Calculated properties

We ran HSE06 on Sr₂MgFeSi₄O₁₂ [I4] and found that its calculated least direct gap is 4.48 eV.
When Ge₂TeS [P2₁/c] is calculated with HSE06, the calculated least direct gap is 1.13 eV and the calculated band gap with spin-orbit coupling is 1.09 eV.